First-principles data

| Compound | Space group | Case | Theory | Remark | Result | expt. |
|---|---|---|---|---|---|---|
| Hf3CN2 | P-1 | neutral Hf vacancy (site 1 of 4), 24-atom cell, from the pure elements | optB88-vdW | doubtful: it includes the strain energy of another functional's geometry | formation energy 4.00 eV | - |
| trigonal KV2Br6 | P-31m | - | SevenNet-0 (machine-learned potential) | - | bulk modulus 15 GPa | - |
| monoclinic Cu2SiTe3 | Cm | Cu_Si⁰ center, 30-atom cell, μ_i = μ_i(pure element) | PET-OMat-S (machine-learned potential) | - | formation energy -0.03 eV | - |
| trigonal Y2Rh3PdIn2 | P3m1 | Pd_Y⁰ center (next to 6 In, 1 Pd and 7 Rh), 32-atom host supercell | MGGAC | - | density of states within about 0.4 eV of the Fermi level 0.600 states/eV per atom | - |
| triclinic ZrSn3SSe7 | P1 | - | revPBE0 | - | theoretical widest gap near the Fermi level 1.175 eV; theoretical gap between filled and empty levels 1.175 eV | - |
| SrSiO3 | R-3m | - | DFT-r2SCAN | - | formation energy -3.09 eV/atom | SrSiO3 (C2/c): formation enthalpy = -371.2 kcal/mol (single crystal, 298 K) |
| monoclinic BiInTe3 | P21/m | nanosheet, 2L | rVV10 | - | electron affinity 4.95 eV | - |
| tetragonal La3NdS4F4 | I4mm | - | SevenNet-0 (machine-learned potential) | - | shear modulus (Hill average) 36.91 GPa; Young's modulus (Hill average) 97.20 GPa; highest zone-centre vibration of the computed cell 299.1 cm⁻¹; energy of mixing from NdSF and LaSF in the P4/nmm structure 1.652 meV/atom; Poisson's ratio (Hill average) 0.317; longitudinal speed of sound in a polycrystal 4.965 km/s | - |
| orthorhombic Au2Zn3(100) surface | Fdd2 | film 9.2 angstroms in thickness | DFT-HSE06 | doubtful: it includes the strain energy of another functional's geometry | surface energy 0.71 J/m2 | - |
| hexagonal Sc6Sb2P | P-62m | Sc_i⁰ center, 27-atom cell, μ_i = μ_i(pure element) | r2SCAN+rVV10 | - | formation energy 3.51 eV | - |
| monoclinic Mg2MnO3 | C2/m | In_Mg center, substitution level 1/8 | DFT-r2SCAN | doubtful | substitution energy 5.34 eV | - |
| CaMg5P4 | P-3m1 | (11-20) surface, 4.2 Å film | HSE12s | - | theoretical band gap 2.01 eV | - |